According to r2SCAN meta-GGA, monoclinic (P21/c) ZrO$_2$ with Gd on 6.25% and Sc on 6.25% of cation sites and compensating vacancies on 3.12% of O sites (zero external stress, random alloy modelled by one Zr$_{28}$Gd$_2$Sc$_2$O$_{62}$ SQS) has a mean static permittivity (at fixed strain) of 19.7, a lowest principal static permittivity (at fixed strain) of 17.1, a middle principal static permittivity (at fixed strain) of 20.2 and a highest principal static permittivity (at fixed strain) of 21.9.

According to DFT-LDA, monoclinic (P21/c) Hf0.5Zr0.5O2 (clamped to the polar phase's (101) plane at -3% biaxial strain, in its own lowest orientation, one quasi-random Hf16Zr16O64 cell) (remark: not checked against measurements; the monoclinic phase is strongly distorted) has a mean static permittivity (at fixed strain) of 22.4, a static permittivity normal to the film (at fixed strain, with its long axis at about 45° to the film's normal, its twofold axis in the film's plane and the normal within its acute angle) of 20.4, a mean optical permittivity of 5.14, a lowest principal static permittivity (at fixed strain) of 16.8, a middle principal static permittivity (at fixed strain) of 20.2 and a highest principal static permittivity (at fixed strain) of 30.3.